Computed values

Experiment gives TlCl (Pm-3m) a hole mass of 0.58 m_e (along [100], polaron mass, X point, parallel to 100, cyclotron resonance). With r²SCAN+rVV10, we obtain for rock salt thallous chloride an electron density of states mass of 0.87 m_e, an effective density of conduction states at 300 K of 2e+19 per cm³, a distance to the next conduction band of 2.49 eV, a hole mass of 0.47 m_e, a hole density of states mass of 1.1 m_e and an effective density of valence states at 300 K of 3e+19 per cm³.
With r²SCAN+rVV10, we obtain for monoclinic Sr2CaSnSe4 (P2/m, no. 10) an electron density of states mass of 0.72 m_e, an effective density of conduction states at 300 K of 1.5e+19 per cm³, a distance to the next conduction band of 0.00 eV, a hole mass of 0.76 m_e, a hole density of states mass of 0.80 m_e and an effective density of valence states at 300 K of 1.8e+19 per cm³.